First-principles data

S absorbed interstitially just beneath the Al3Sc(111) surface with Al/Sc termination (areal sulfur concentration 1.1 nm⁻², lowest-energy configuration with the atom 2.15–4.3 Å below the surface) was studied in rev-vdW-DF2 (remark: metastable, as a structure with a displaced host atom lies over 1 eV lower), where its maximum displacement of the host atoms equals 1.16 Å and its elastic energy of the host crystal equals 2.25 eV.